DFT results

With DFT-LDA, we obtain for NiPd₂Sn₄ (Cm) a DOS near EF (about ±0.2 eV) of 0.392 states/eV per atom. With DFT-LDA, we obtain for UTi₂ (Fd-3m) a DOS near EF (about ±0.2 eV) of 2.175 states/eV per atom. Calculations on Ge6O (P-31m) with r²SCAN (remark: doubtful) yield a DOS near EF (about ±0.2 eV) of 0.420 states/eV per atom. With HSE, we obtain for HfPdNiGa (F-43m) a DOS near EF (about ±0.2 eV) of 0.467 states/eV per atom and a Fermi velocity averaged over the Fermi surface of 5.157 10⁵ m/s. Calculations on RhNi₇ (Fm-3m) (-2.4% biaxial strain in the (001) plane) with DFT-LDA yield a DOS near EF (about ±0.2 eV) of 1.774 states/eV per atom, a degree of spin polarisation around EF of -48.07 %, a largest on-site spin moment of 0.724 μB, an E_MCA (positive: easy axis, negative: easy plane) of -0.022 meV/atom, a magnetocrystalline anisotropy constant K (K > 0 for an easy axis) of -0.349 MJ/m³ and an orbital part of the moment on the most strongly magnetic element of 0.039 μB. Calculations on WAs2 (Cmc21) (-0.5% uniaxial strain along [001]) with DFT-LDA yield a DOS near EF (about ±0.2 eV) of 0.217 states/eV per atom. With GGA-PBEsol, we obtain for Ca4Ni4Al (C2/m) (+0.75% biaxial strain in the (010) plane) a DOS near EF (about ±0.2 eV) of 0.523 states/eV per atom, a strain energy per atom of 0.729 meV/atom and a half-trace of the in-plane stress tensor (compression negative) of 0.759 GPa. Calculations on Co₃Ni (R-3m) (+3% biaxial strain in the (0001) plane) with LDA+SOC yield a DOS near EF (about ±0.2 eV) of 1.232 states/eV per atom, a largest on-site spin moment of 1.597 μB and a maximum on-site orbital magnetic moment (absolute value) of 0.078 μB. Calculations on AlB2-type MnB2 (P6/mmm) with HSE12s (remark: not the ground state) yield a DOS near EF (about ±0.2 eV) of 0.274 states/eV per atom, a degree of spin polarisation around EF of 32.17 % and a largest on-site spin moment of 3.953 μB. Experimentally, it has an ordered moment of 2.6 μB (for Mn, 77 K). Calculations on TiNb4C4 (I4/m) (-2% uniaxial strain along [110]) with HSE yield a DOS near EF (about ±0.2 eV) of 0.312 states/eV per atom. With r²SCAN, we obtain for Ru₃Co₂Al₅ (R-3m) (at 6 GPa) a DOS near EF (about ±0.2 eV) of 0.537 states/eV per atom. With TM, we obtain for TaCoNi2 (Amm2) a DOS near EF (about ±0.2 eV) of 0.388 states/eV per atom.